DFT results

the aqueous conversion of [Zr(C2H4NO2)(C2H5NO2)(OH)(H2O)3]²⁺ (pentagonal bipyramidal, singlet, ligand bound by 1 amine N and 2 carboxyl O, protonated at amine N) to [Zr(C2H5NO2)2(OH)2(H2O)2]²⁺ (pentagonal bipyramidal, singlet, ligand bound by 3 carboxyl O, protonated at amine N ×2) (balanced by liquid water; ligand, in any protonation state: glycinate) was studied in LC-ωPBE-D3(BJ)/SMD//B3LYP-D4 with no outer waters (remark: not checked against measurements), where its standard Gibbs energy change at 25 °C equals 1.2 kJ/mol.
Within r2SCAN on HSE06 geometries, a Na_Mg-V_O pair in MgO (Fm3̄m) (charge 0, spin 1/2, about C4v symmetry, nucleus: O with 5 Mg at 2.02 to 2.11 Å and 1 Na at 2.21 Å, 4.8 Å from the atom with the most spin, mean of 4 alike) (remark: in a test radical the isotropic part was over 25% off the all-electron value) is found to have an isotropic ¹⁷O hyperfine coupling a of -8.91 MHz and an axial ¹⁷O hyperfine coupling b (A∥ = a + 2b) of -2.16 MHz.